First-principles data

We ran DFT-PBEsol on Zr2N2O [I4/mmm] and found that its formation energy is -2.23 eV per atom.
We ran DFT-r2SCAN on ZnMoO4 [P21/c] and found that its formation energy is -1.94 eV per atom. Measurements on ZnMoO4 (P-1) find a formation enthalpy of -1139.7 kJ/mol.
When Ga4B3Sb7 [R3m] is calculated with DFT-HSE06 (remark: doubtful: it includes the strain energy of another functional's geometry), the formation energy is 0.18 eV per atom.
When Ga2InZr [I-4m2] is calculated with SCAN, the formation energy is -0.50 eV per atom.
We ran DFT-PBEsol on ordered Li3Sb0.5As0.5 [P-6m2] (1 + 1 superlattice) and found that its formation energy is -0.66 eV per atom.
We ran DFT-HSE06 on Rb2TeO2F4 [I4/m] and found that its formation energy is -2.11 eV per atom.
When alpha-KHF2 [I4/mcm] is calculated with SevenNet-0 (machine-learned potential), the formation energy is -2.29 eV per atom. When KHF2 (I4/mcm) is measured, the formation enthalpy is -927.7 kJ/mol (298.15 K).
We ran DFT-HSE06 on Ta2NbIr [Ama2] and found that its formation energy is -0.60 eV per atom.
We ran DFT-HSE06 on InNb3 [P4/mmm] and found that its formation energy is -0.10 eV per atom.
We ran DFT (LDA) on V2Si [I4/mcm] and found that its formation energy is -0.45 eV per atom.
We ran DFT-r2SCAN on NiAu2Ba [R-3m] and found that its formation energy is -0.38 eV per atom.
We ran GAM on AlGa3As3Sb [R3m] and found that its formation energy is -0.12 eV per atom.
We ran SCAN+rVV10 on Cs2RbAlF6 [Fm-3m] and found that its formation energy is -3.51 eV per atom.
We ran DFT-r2SCAN on InPtTi [P6_3/mmc] and found that its formation energy is -0.66 eV per atom.
We ran DFT-HSE06 on HgAg2GeSSe3 [Cm] and found that its formation energy is -0.30 eV per atom.
When CaPS3 [R-3] is calculated with r2SCAN+D3(BJ), the formation energy is -1.27 eV per atom.